VCr₃Ga₂C₂ (P3m1); DFT-r2SCAN; volume: 11.5 A^3/atom
Tl₂SrPuS₄ (P2/m); r2SCAN+rVV10; volume: 27.4 A^3/atom
Rh₂PtBi₄ (Fdd2); DFT-r2SCAN; volume: 23.8 A^3/atom
BaMnGeS₄ (Fdd2); r2SCAN+rVV10; volume: 25.7 A^3/atom
Ti₃SiC (Cmcm); DFT-r2SCAN; volume: 13.5 A^3/atom
La₆SiP₂S₃ (C2/m); r2SCAN+rVV10; volume: 27.0 A^3/atom
IrB₃ (P6̄m2); DFT-r2SCAN; volume: 8.5 A^3/atom
TiMn₂Co (F4̄3m); DFT-r2SCAN; volume: 13.4 A^3/atom
Sr₃Rh₄Al₁₂ (P6₃/mmc); DFT-r2SCAN; volume: 17.6 A^3/atom
Ca₄PuZr₃N₈ (R3̄m); DFT-r2SCAN; volume: 13.7 A^3/atom
Ca₂Ag₃Sn₂ (C2/m); DFT-r2SCAN; volume: 24.0 A^3/atom
WMoCo₆ (Pmm2); DFT-r2SCAN; volume: 11.6 A^3/atom